1. Y-Ni-Bi compound YNiBi in I-4m2, neutral nickel-on-bismuth antisite defect, +2% biaxial strain in the (001) plane, 24-atom supercell: PBEsol mean radial shift ⟨Δr⟩ of the defect's first neighbours (negative if inward) 0.000 angstrom, max. displacement of host atoms 0.118 angstrom
2. La7Bi3N2 in I4/mmm, neutral Bi vacancy (12-fold site), 24-atom cell: r2SCAN mean radial shift ⟨Δr⟩ of the defect's first neighbours (negative if inward) -0.017 angstrom, max. displacement of host atoms 0.053 angstrom
3. Ca2LiNSe in P4/mmm, neutral lithium-on-calcium antisite defect, 40-atom host supercell: PBEsol mean radial shift ⟨Δr⟩ of the defect's first neighbours (negative if inward) -0.012 angstrom, max. displacement of host atoms 0.158 angstrom
4. V5Mo in P-3m1, neutral V-on-Mo antisite, 36-atom cell: r2SCAN mean radial shift ⟨Δr⟩ of the defect's first neighbours (negative if inward) -0.011 angstrom, max. displacement of host atoms 0.048 angstrom
5. YAuIn in P31m, neutral Au-on-In antisite, 27-atom cell: r2SCAN mean radial shift ⟨Δr⟩ of the defect's first neighbours (negative if inward) 0.062 angstrom, max. displacement of host atoms 0.123 angstrom
6. cesium potassium yttrium iodide CsK2YI6 in R3, neutral cesium-on-potassium antisite defect (site 2 of 2), 30-atom host supercell: HSE06 mean radial shift ⟨Δr⟩ of the defect's first neighbours (negative if inward) 0.196 angstrom, max. displacement of host atoms 0.354 angstrom
7. Mg6NiO8 in Fm-3m, neutral O vacancy (6-fold site), 60-atom cell: r2SCAN mean radial shift ⟨Δr⟩ of the defect's first neighbours (negative if inward) 0.154 angstrom, max. displacement of host atoms 0.154 angstrom
8. cesium molybdenum fluoride Cs2MoF5 in P4/mmm, neutral fluorine vacancy (5-fold site), 32-atom host supercell: r2SCAN mean radial shift ⟨Δr⟩ of the defect's first neighbours (negative if inward) -0.104 angstrom, max. displacement of host atoms 0.104 angstrom
9. magnesium zinc oxide Mg3Zn4O7 in Imm2, neutral zinc vacancy (site 2 of 2), 28-atom host supercell: r2SCAN mean radial shift ⟨Δr⟩ of the defect's first neighbours (negative if inward) 0.222 angstrom, max. displacement of host atoms 0.272 angstrom
10. Ti-V-Ru compound TiV2Ru in F-43m, neutral titanium vacancy, 32-atom host supercell: r2SCAN mean radial shift ⟨Δr⟩ of the defect's first neighbours (negative if inward) -0.109 angstrom, max. displacement of host atoms 0.218 angstrom
11. monazite LaPO4, neutral oxygen vacancy (site 3 of 4), 24-atom host supercell: r2SCAN mean radial shift ⟨Δr⟩ of the defect's first neighbours (negative if inward) -0.248 angstrom, max. displacement of host atoms 0.254 angstrom
12. francium sodium phosphide FrNa2P in Pmmn, neutral francium vacancy, 32-atom host supercell: r2SCAN mean radial shift ⟨Δr⟩ of the defect's first neighbours (negative if inward) -0.065 angstrom, max. displacement of host atoms 0.192 angstrom
13. Cd3HgZnS5 in P1, neutral Zn-on-Cd antisite (site 1 of 3), 30-atom cell: r2SCAN mean radial shift ⟨Δr⟩ of the defect's first neighbours (negative if inward) -0.168 angstrom, max. displacement of host atoms 0.183 angstrom
14. calcium chromium boride CaCr2B6 in Immm, neutral calcium-on-chromium antisite defect, 27-atom host supercell: r2SCAN mean radial shift ⟨Δr⟩ of the defect's first neighbours (negative if inward) 0.122 angstrom, max. displacement of host atoms 0.605 angstrom
15. Pb2SeTe in Pmmn, neutral Te vacancy, 32-atom cell: r2SCAN mean radial shift ⟨Δr⟩ of the defect's first neighbours (negative if inward) -0.132 angstrom, max. displacement of host atoms 0.511 angstrom
16. cesium iron oxide Cs4Fe2O5 in C2/c, neutral oxygen vacancy (site 2 of 3), 44-atom host supercell: r2SCAN (remark: not the ground state) mean radial shift ⟨Δr⟩ of the defect's first neighbours (negative if inward) 0.278 angstrom, max. displacement of host atoms 0.295 angstrom
17. Cs2TeO2F4 in C2/m, neutral cesium vacancy, 36-atom host supercell: r2SCAN mean radial shift ⟨Δr⟩ of the defect's first neighbours (negative if inward) 0.053 angstrom, max. displacement of host atoms 0.252 angstrom
18. LaYCo2 in Amm2, neutral Y-on-La antisite, 28-atom cell: PBEsol mean radial shift ⟨Δr⟩ of the defect's first neighbours (negative if inward) -0.032 angstrom, max. displacement of host atoms 0.084 angstrom
19. Sr-Ag-Al compound SrAg5Al7 in Cm, neutral aluminum vacancy (next to 4 Ag, 9 Al and 1 Sr), 26-atom host supercell: r2SCAN mean radial shift ⟨Δr⟩ of the defect's first neighbours (negative if inward) -0.038 angstrom, max. displacement of host atoms 0.117 angstrom
20. HfTi2C3 in I4/mmm, neutral Hf vacancy, 30-atom cell: r2SCAN mean radial shift ⟨Δr⟩ of the defect's first neighbours (negative if inward) 0.061 angstrom, max. displacement of host atoms 0.073 angstrom
21. Ag-Al compound Ag3Al in P4/mmm, neutral silver vacancy (site 3 of 4), 32-atom host supercell: r2SCAN mean radial shift ⟨Δr⟩ of the defect's first neighbours (negative if inward) -0.049 angstrom, max. displacement of host atoms 0.127 angstrom
22. Mn-Fe-Pd-Ni compound MnFe2Pd4Ni5 in P4mm, neutral nickel vacancy (next to 4 Fe and 8 Pd), 48-atom host supercell: PBEsol mean radial shift ⟨Δr⟩ of the defect's first neighbours (negative if inward) -0.018 angstrom, max. displacement of host atoms 0.039 angstrom
23. Cd2Pb4Se3Te3 in Cm, neutral tellurium vacancy (site 3 of 3), 36-atom host supercell: r2SCAN mean radial shift ⟨Δr⟩ of the defect's first neighbours (negative if inward) -0.131 angstrom, max. displacement of host atoms 0.443 angstrom
24. Al5Ga3N7As in Cm, neutral nitrogen vacancy (site 1 of 7), 32-atom host supercell: r2SCAN mean radial shift ⟨Δr⟩ of the defect's first neighbours (negative if inward) -0.001 angstrom, max. displacement of host atoms 0.147 angstrom